First-principles data

At the GGA-PBEsol level, Si6Sn5Ge in P31m shows an energy of mixing from SiSn and SiGe in the P63mc structure of 8.710 meV/atom.